r²SCAN predicts that Mn3HgTe4 (P1) (-1.5% uniaxial strain along [010]) has a lattice parameter along the a axis of 4.520 Å, a lattice parameter b of 7.286 Å, a length of lattice vector c of 7.828 Å, a crystallographic density Dx of 5.641 g/cm³, a mean nearest-neighbor separation of 2.735 Å and a shortest Hg–X distance (X in the first shell) of 2.832 Å.
r²SCAN gives AlB2N3 (#44) (at 2 GPa) a V/N of 7.2 Å^3/atom.